Within rVV10, ordered InTe₀.₅Se₀.₅ in Cm, #8 (+2% uniaxial strain along [010]) (remark: doubtful: it relaxed to a cell whose proportions differ from the given one's by over 8%) is found to have a V/N of 31 A^3/atom.